Simulation summary

When Li4Pd (Immm) is calculated with r²SCAN, the bulk modulus is 29 GPa. We ran GGA-PBEsol on ScIn3O6 (R-3) and found that its bulk modulus is 161 GPa. We ran PET-OMat-S (machine-learned potential) on Ni7Cu5 (P3m1) and found that its bulk modulus is 180 GPa. When Pd5Mo (P-62m) is calculated with EAM (force field), the bulk modulus is 164 GPa. We ran HSEsol on Pd2NiSn (P4/mmm) and found that its bulk modulus is 188 GPa. When PbAuSb (F-43m) (with the lattice vectors of AuSnSb) is calculated with PET-OMat-S (machine-learned potential), the bulk modulus is 82 GPa. When Pt2CoFe3 (C2/m) is calculated with SevenNet-0 (machine-learned potential), the bulk modulus is 110 GPa. We ran LDA on Al3PtIr2 (P4/mmm) and found that its bulk modulus is 239 GPa.